Calculated properties

| formula | space group | system | method | remark | equilibrium activation energy for diffusion by the V vacancy mechanism, relative to its most stable site (V-rich limit) [eV] | activation energy for V-vacancy-mediated diffusion at equilibrium under N-rich conditions, referenced to the most stable site [eV] |
|---|---|---|---|---|---|---|
| hexagonal vanadium(III) nitride | No. 187 | Li solute, chemical-potential range limited by precipitation of the pure elements or by vacancies forming spontaneously, without other compounds as competing phases | optB86b-vdW on r2SCAN geometries | the same calculation in r2SCAN missed its lab check; this route is in doubt | 6.38 | 3.65 |